First-principles data

Calculations on the first transition state in the aqueous cleavage of the B-O bond of B(OH)2-OSi(OH)3 (a cluster model of borosilicate glass) by F⁻ (4 further explicit waters, etchant at 1 mol/L, associative path; at this point: B-F forms) with ωB97M-V/SMD//B3LYP-D4 yield a B-O Wiberg bond order (bond to the leaving group) of 0.87, an intrinsic atomic orbital charge on the central B of 0.91 e, an intrinsic atomic orbital charge on the leaving O of -0.89 e and a B-F Wiberg bond order (forming bond) of 0.30.